Simulation summary

compound; case; functional; remark; result
a-Si3N4 (4.3 F nm⁻², 4.3 NH nm⁻²); "etch step (*N)SiF3 + COF2(g) → *N(COF) + SiF4(g) (COF2 breaking the last Si-N back bond; once the site has reacted with 2 HF), at the Si that starts bonded to F at 1.57, F at 1.58, F at 1.58 and N at 1.67 Å, whose 1.67 Å bond breaks, 1.16 nm² cell"; r2SCAN+rVV10; "its edge-sharing tetrahedra may be unusually reactive; one patch of a glass that a learned potential made; one site of one small amorphous model; the surface is metastable, as it has a lower form"; "highest occupied level of the slab (after the step, with any gaseous product gone, relative to vacuum) -6.70 eV; lowest unoccupied level of the slab (after the step, with any gaseous product gone, relative to vacuum) -2.43 eV; change in the cell's outward dipole (after the step, with any gaseous product gone, from the surface before the step) -0.32 e Å"
Si(100)-(2×1), with one H on each dimer atom, after adsorbing 3.4 HCl per nm²; 1.18 nm² cell; r2SCAN+rVV10; "a rebuilt layer, which a real surface needn't reach; this method missed its lab check on level shifts"; "highest occupied level of the slab (relative to vacuum) -5.74 eV; lowest unoccupied level of the slab (relative to vacuum) -4.15 eV"
α-cristobalite SiO2(101) with 4.9 Si-H per nm²; etch step (*O)3SiH + HF(g) → (*O)3SiF + H2(g) (HF replacing H), 1.63 nm² cell; r2SCAN+rVV10; -; "highest occupied level of the slab (after the step, with any gaseous product gone, relative to vacuum) -8.30 eV; lowest unoccupied level of the slab (after the step, with any gaseous product gone, relative to vacuum) -0.94 eV; change in the cell's outward dipole (after the step, with any gaseous product gone, from the surface before the step) -0.15 e Å"